DFT results

## reduced-density amorphous InGaZnO4 (ρ = 4.75 g cm⁻³), In atom (with a share of the trapped electrons; neighbours O at 2.15, 2.18 and 2.19 Å; nearest metal Ga at 2.77 Å; 1.6 Å from the defect) at an O vacancy (charge 0; the missing O was bonded to 1 In and 1 Ga; nearest metals In at 1.6 Å, Ga at 1.6 Å, In at 3.2 Å, Zn at 3.6 Å and Ga at 3.8 Å)
r²SCAN results
remark: a learned potential made the glass
gain ΔNs in sphere-integrated s-state occupation, referenced to the same atom in the defect-free system: 0.11